crystal; system; method; remark; defect transition level above the valence band of GaN for charge -2 → -1, without lattice relaxation after the transition [eV]; Franck-Condon relaxation energy in charge state -1 after the vertical transition from -2 [eV]; ΔQ (-1/-2) [amu^½ Å]
substitutional Ga on the Al site near the interface of Al2O3 on GaN(0001); 4.8 Å into the amorphous Al2O3 from interface 1, the Ga face, (0001), of GaN against Al2O3, at a site bonded to 4 O; HSE06 hybrid DFT; "one site in one model; a metastable level; this method missed its lab check; includes rebonding"; 1.18; 1.78; 14.3